Simulation summary

Compound & Space group & Functional & Result \\
\hline
Ba2ThP2N6 & R-3m & r2SCAN & nearest neighbours (P–N) 1.58 Å; nearest neighbours (Th–N) 2.40 Å; nearest neighbours (Ba–N) 3.02 Å \\
Au5Ge2Bi2 & C2/m & r2SCAN & nearest neighbours (Au–Ge) 2.53 Å; nearest neighbours (Au–Bi) 2.83 Å; nearest neighbours (Au–Au) 2.88 Å \\
Sc2AuGa & P4/mmm & r2SCAN & nearest neighbours (Sc–Au) 2.92 Å; nearest neighbours (Sc–Ga) 2.92 Å \\
K2SnAs2Se6 & P-3 & r2SCAN+rVV10 & nearest neighbours (As–Se) 2.40 Å; nearest neighbours (Sn–Se) 2.71 Å; nearest neighbours (K–Se) 3.30 Å \\